Calculated properties

Formula; System; Functional; Remark; Result
gas-phase reaction CH3CH(CH3)CHC(CH3)CH3 → CH3C(CH3)CHC(CH3)CH3 + H; -; PBE0-D3(BJ); not checked against measurements; "reaction enthalpy at 298 K 332.6 kJ/mol; reaction entropy at 298 K and 1 bar 124 J/(mol K)"
gas-phase reaction Lu(OiPr)3 → LuH(OiPr)2 + Me2CO; -; r2SCAN-D4//PBE0-D3(BJ); not checked against measurements; reaction enthalpy at 298 K 217.3 kJ/mol
the gas-phase reaction Cu(OMe) → CuH + HCHO; -; ωB97M-V//PBE0-D3(BJ); not checked against measurements; "reaction enthalpy at 298 K 67.5 kJ/mol; Gibbs energy of reaction at 298 K and 1 bar 29 kJ/mol; Gibbs energy of reaction at 500 K and 1 bar 3 kJ/mol; Gibbs energy of reaction at 700 K and 1 bar -24 kJ/mol"
the gas-phase reaction MoCl5 + Si(CH3)(OSiH3)3 → Mo(CH3)Cl4 + SiCl(OSiH3)3; "second reactant: a molecular model of a methyl; surface modeled: a low-k organosilicate"; r2SCAN-D4//ωB97X-D3(BJ); not checked against measurements; reaction enthalpy at 298 K -2.4 kJ/mol
gas-phase reaction CH3CH(CH3)CHC(CH3)CH3 → CH3CHCHC(CH3)CH3 + CH3; -; optB88-vdW//PBE0-D3(BJ); -; reaction enthalpy at 298 K 280.2 kJ/mol
the gas-phase reaction MoCl5 + Si(NH2)4 → Mo(NHSi(NH2)3)Cl4 + HCl; "second reactant: a molecular model of an amino group; surface modeled: silicon nitride"; PBE0-D3(BJ)//ωB97X-D3(BJ) (ωB97X-V for some structures); "not checked against measurements; the new group bends back onto the metal, which a surface may not allow"; reaction enthalpy at 298 K -64.7 kJ/mol
the gas-phase reaction Si(NHiPr)(NMe2)3 → Si(NH2)(NMe2)3 + propene; -; ωB97M(2)//PBE0-D3(BJ); not checked against measurements; reaction enthalpy at 298 K 72.9 kJ/mol
gas-phase reaction CH3CH2I → C2H5 + I; -; ωB97M-V//PBE0-D3(BJ); -; reaction enthalpy at 298 K 221.3 kJ/mol
gas-phase reaction Al(CH3CH(CH2)CH3)3 → Al(CH3CH(CH2)CH3)2(CH3CHCH2) + CH3; -; RPBE//PBE0-D3(BJ); not checked against measurements; reaction enthalpy at 298 K 269.2 kJ/mol
gas-phase reaction CH3CH(CH3)NCH2 → CH3CHCH3 + CH2N; -; ωB97M(2)//PBE0-D3(BJ); not checked against measurements; reaction enthalpy at 298 K 313.9 kJ/mol
gas-phase oxygen atom transfer reaction RuOF4 + CO → RuF4 + CO2; -; CCSD(T)//ωB97X-D3(BJ); the same calculation in ωB97M-V missed its lab check on transition metals' reaction enthalpies; reaction enthalpy at 298 K -189.6 kJ/mol
gas-phase reaction (CH3)3CNH2 → CH3C(CH3)NH2 + CH3; -; rev-vdW-DF2//PBE0-D3(BJ); -; reaction enthalpy at 298 K 323.4 kJ/mol
gas-phase oxidative-addition reaction [Rh(acac)(CO)] + HCl → [RhH(acac)Cl(CO)]; acac: acetylacetonate; r2SCAN-D4//ωB97X-D3(BJ); the same calculation in ωB97M-V missed its lab check on transition metals' reaction enthalpies; reaction enthalpy at 298 K -143.4 kJ/mol
the gas-phase reaction Ru(dmpd)2 + Si(OH)4 → Ru(OSi(OH)3)(dmpd) + Hdmpd; "second reactant: a molecular model of a silanol, in a model with no Si-H; surface modeled: silica; Hdmpd: 2,4-dimethyl-1,3-pentadiene, dmpd: 2,4-dimethylpentadienyl"; r2SCAN-D4//ωB97X-D3(BJ); "not checked against measurements; the new group bends back onto the metal, which a surface may not allow"; reaction enthalpy at 298 K 111.0 kJ/mol
gas-phase reaction Cu(hfac)(vtms) + HF → CuF(vtms) + Hhfac; hfac: hexafluoroacetylacetonato, vtms: vinyltrimethylsilane; r2SCAN-D4//PBE0-D3(BJ); not checked against measurements; reaction enthalpy at 298 K 92.7 kJ/mol
gas-phase reaction AlHCl2 → AlCl2 + H; -; optB88-vdW//PBE0-D3(BJ); not checked against measurements; reaction enthalpy at 298 K 339.6 kJ/mol